{"compound": "Pbcn ZrO2 (110) slab in vacuum (4 cation layers)", "system": "indexed on a 5.0 × 5.6 × 5.2 Å cell, with 2 H2O taken up on each face per 39 Å² cell", "method": "r2SCAN+rVV10", "remark": "not checked against measurements; the Pbcn crystal isn't quite a minimum; it may have no barrier to the lower form; sensitive to the arrangement of H; only metastable", "magnitude of the vacuum potential step across the slab [eV]": 0.00, "ionisation energy minus that of the adsorbate-free film (taken from the bulk valence band edge, mean of both sides) [eV]": 0.34}
{"compound": "freestanding (010)-oriented monoclinic HfO2 (P21/c) thin film with a thickness of 6 cation layers", "system": "with 2 NH3 taken up on each face per 26 Å² cell", "method": "LDA on r2SCAN+rVV10 geometries", "remark": "not checked against measurements; sensitive to the arrangement of H", "magnitude of the vacuum potential step across the slab [eV]": 0.01}
{"compound": "freestanding (001)-oriented monoclinic Hf0.5Zr0.5O2 (P21/c) thin film with a thickness of 6 cation layers", "system": "Hf and Zr in alternate planes, with 1 HF taken up on each face per 27 Å² cell", "method": "LDA on r2SCAN+rVV10 geometries", "remark": "not checked against measurements; sensitive to the arrangement of H", "magnitude of the vacuum potential step across the slab [eV]": 0.09}